With DFT-LDA, we obtain for cubic ordered Ge0.5Si0.5O2 in F-43m a Poisson's ratio (Hill) of 0.355, a speed of sound (longitudinal, polycrystalline) of 8.751 km s⁻¹, a transverse elastic wave velocity in the polycrystal of 4.148 km s⁻¹ and a ΘD (elastic) of 527.7 K.
Calculations on orthorhombic chromium manganese oxide CrMnO4 in Cmmm (+2.4% uniaxial strain along [001]) with MACE-MPA-0 (machine-learned potential) yield a strain energy per atom of 6.033 meV per atom and a tension-positive uniaxial stress of 8.118 GPa.
Calculations on monoclinic niobium tungsten carbide Nb3WC2 in Cm (+1% uniaxial strain along [001]) with GGA-PBE yield a density of states within about 0.2 eV of the Fermi energy of 0.398 states/eV per atom.
With GGA-PBE, we obtain for monoclinic gallium aluminum nitride GaAl2N3 in Cm (+3.6% biaxial strain in the (001) plane, other dimensions held) a CBM effective mass of 0.23 m_0.